Simulation summary

Li3Mg2Be2Al3S10 (space group P21) by DFT (r2SCAN) → V/N 19.1 Å³ per atom
Be2AlCN (space group P63cm), (0001) surface by DFT (r2SCAN) (remark: may be polar) → surface formation energy 1.14 J/m2
BaSi4O9 (space group Ama2), carriers: electrons by hybrid DFT (HSE06) → smallest principal electron effective mass (HSE06) 0.50 m_e, HSE06 electron effective mass along the heaviest direction 0.52 m_e, assured HSE06 electron DOS effective mass 0.50 m_e, electron Fermi-surface complexity factor calculated with the HSE06 hybrid functional 1, assured HSE06 conduction-band complexity factor 1, minimum vertical separation between the two lowest conduction bands near the CBM (HSE06) 1.15 eV
SnTe3 (space group R-3m) by DFT (r2SCAN) → bulk modulus K 50 GPa
Hf3Te2 (space group I4/mmm) by r2SCAN+rVV10 → enthalpy of formation -0.71 eV atom⁻¹
K4In2O5 (space group P21/c), (100) surface plane by RPBE (remark: relaxed again to a b axis 8% longer than its try's) → RPBE-calculated hydrogen adsorption energy ΔE_H* -0.57 eV
Rh3Ge (space group Pm-3m) by r2SCAN+rVV10 → net magnetic moment μ 0.00 μB per atom
Sc2Fe3Co (space group Cmcm) by DFT (r2SCAN) → net magnetic moment μ 1.13 μB per atom
Ca5Mn2O8 (space group Immm), (110) surface by r2SCAN+U → surface formation energy 0.72 J/m2
Sc2Ta3Ge4 (space group Pnma), (010) surface plane by DFT (r2SCAN) → surface formation energy 1.66 J/m2
Li3Ni2 (space group R-3m), (0001) surface plane by DFT (PBEsol) → surface formation energy 0.66 J/m2
La2Os (space group Pnma), (011) surface plane by DFT (r2SCAN) → work function Φ 2.44 eV
Be2TeSe (space group Pmc21) by hybrid DFT (HSE06) → theoretical band gap 3.10 eV
PbMg38O39 (space group I4/m) by DFT (r2SCAN) → V/N 9.5 Å³ per atom
GaV(P2O7)2 (space group P21) by r2SCAN+rVV10 → enthalpy of formation -2.36 eV atom⁻¹
AlW2O6 (space group P-1) by DFT (r2SCAN) → net magnetic moment μ 0.00 μB per atom